First-principles data

- Ag₂Co₄MoTi (P4̄m2): TM (remark: doubtful: it includes the strain energy of another functional's geometry) E_form 0.27 eV atom⁻¹
- Ir₃Te₂ (R32): DFT-LDA E_form 0.47 eV atom⁻¹
- SiO₂ (I4₁/amd), I41/amd before relaxation: SCAN+rVV10 E_form -3.05 eV atom⁻¹ [experiment: SiO2 (phase not stated): formation enthalpy = -910 kJ/mol (298 K)]
- Ag₄TeF₂ (I4/mmm): DFT-LDA E_form -0.29 eV atom⁻¹
- AlCoRhMn (P4̄3m): r²SCAN E_form -0.57 eV atom⁻¹
- MgIn2Te4 (Ama2): AM05 (remark: doubtful: it includes the strain energy of another functional's geometry) E_form -0.43 eV atom⁻¹
- Al₂In (I4/mmm): MACE-MPA-0 (machine-learned potential) E_form 0.13 eV atom⁻¹
- Cu₃SiTe₄ (I4̄2m): r²SCAN (remark: doubtful: it includes the strain energy of another functional's geometry) E_form -0.15 eV atom⁻¹